First-principles data

| compound | space group | functional | result |
|---|---|---|---|
| PuNBr | No. 129 | r2SCAN+rVV10 | ⟨q_Bader⟩(Pu) 2.08 e; ⟨q_Bader⟩(N) -1.41 e; ⟨q_Bader⟩(Br) -0.67 e |
| Y₈RhPt₅ | No. 82 | DFT-r2SCAN | ⟨q_Bader⟩(Y) 1.66 e; ⟨q_Bader⟩(Rh) -2.20 e; ⟨q_Bader⟩(Pt) -2.22 e |
| TlPbNpCl₆ | No. 163 | r2SCAN+U | ⟨q_Bader⟩(Tl) 0.80 e; ⟨q_Bader⟩(Pb) 1.35 e; ⟨q_Bader⟩(Np) 2.11 e; ⟨q_Bader⟩(Cl) -0.71 e |
| AuZn | No. 198 | DFT-r2SCAN | ⟨q_Bader⟩(Au) -0.59 e; ⟨q_Bader⟩(Zn) 0.59 e |
| Sr3AuSn3 | C2/m | DFT-r2SCAN | ⟨q_Bader⟩(Sr) 1.36 e; ⟨q_Bader⟩(Au) -1.18 e; ⟨q_Bader⟩(Sn) -0.97 e |
| Pb2As3O6Cl | Pnma | r2SCAN+rVV10 | ⟨q_Bader⟩(Pb) 1.43 e; ⟨q_Bader⟩(As) 1.77 e; ⟨q_Bader⟩(O) -1.23 e; ⟨q_Bader⟩(Cl) -0.75 e |
| NH₄VO₃ | No. 57 | r2SCAN+rVV10 | ⟨q_Bader⟩(N) -1.19 e; ⟨q_Bader⟩(H) 0.51 e; ⟨q_Bader⟩(V) 2.25 e; ⟨q_Bader⟩(O) -1.03 e |
| BaCu2Sn2 | I4/mmm | DFT-r2SCAN | ⟨q_Bader⟩(Ba) 1.25 e; ⟨q_Bader⟩(Cu) -0.28 e; ⟨q_Bader⟩(Sn) -0.34 e |
| alpha-MoCl3 | C2/m | r2SCAN+U+rVV10 | ⟨q_Bader⟩(Mo) 1.74 e; ⟨q_Bader⟩(Cl) -0.58 e |
| Ca₄ZnAl₃ | No. 25 | DFT-r2SCAN | ⟨q_Bader⟩(Ca) 1.31 e; ⟨q_Bader⟩(Zn) -1.56 e; ⟨q_Bader⟩(Al) -1.22 e |
| HgV₄O₁₀ | No. 12 | r2SCAN+U | ⟨q_Bader⟩(Hg) 0.72 e; ⟨q_Bader⟩(V) 2.29 e; ⟨q_Bader⟩(O) -0.99 e |
| ordered SrGa₁.₅Al₂.₅ | No. 72 | DFT-r2SCAN | ⟨q_Bader⟩(Sr) 1.35 e; ⟨q_Bader⟩(Ga) -1.75 e; ⟨q_Bader⟩(Al) 0.51 e |